We ran HSE06 hybrid DFT on the B–Hf complex (B_Al–Hf_Al) in wurtzite aluminum nitride (charge 0, spin 1/2, about C1 symmetry, nucleus: Al with 4 N at 1.85 to 1.90 Å, 3.26 Å from the atom with the most spin) (remark: the isotropic part lacks core polarization) and found that its aluminum-27 A-tensor principal value closest to zero is 45.9 MHz, its intermediate-magnitude principal value of the ²⁷Al hyperfine tensor is 46.1 MHz and its aluminum-27 A-tensor principal value with the largest magnitude is 53.3 MHz.
We ran HSE06 hybrid DFT on the Ga–H complex (Ga_Al–H_i) in theta-alumina in C2/m, monoclinic (charge 0, spin 1/2, on the Al site with 4 O at a mean 1.77 Å, about C1 symmetry, nucleus: Al with 6 O at 1.82 to 2.02 Å, 4.32 Å from the atom with the most spin) (remark: this charge is never the stable one; the isotropic part lacks core polarization) and found that its aluminum-27 A-tensor principal value closest to zero is 16.5 MHz, its intermediate-magnitude principal value of the ²⁷Al hyperfine tensor is 16.6 MHz and its aluminum-27 A-tensor principal value with the largest magnitude is 20.9 MHz.